{"formula": "the reaction MoO(acac)2* → Mo(acac)2* + O* on Mo(110)", "case": "acac: acetylacetonate", "xc": "RPBE//rev-vdW-DF2", "remark": "this method puts whole depositions too far uphill", "reaction energy (each species adsorbed separately) [eV]": -0.68}
{"formula": "dissociation of adsorbed RuF into adsorbed Ru and F on Ru(0001) with 3.9 preadsorbed C atoms per nm²", "case": "periodic surface cell of 1.02 square nanometres", "xc": "optB88-vdW//rev-vdW-DF2", "remark": "this method puts whole depositions too far uphill; the search may have missed a lower arrangement of the layer", "reaction energy (each species adsorbed separately) [eV]": 0.96}